Calculated properties

r²SCAN+U gives Na2FeTeO6 (R3) a magnetisation of 0.38 T.

r²SCAN gives Mg5PdAg6 (Immm) a mean Bader charge (Mg) of 1.55 e, a mean Bader charge (Pd) of -0.79 e and a mean Bader charge (Ag) of -1.16 e.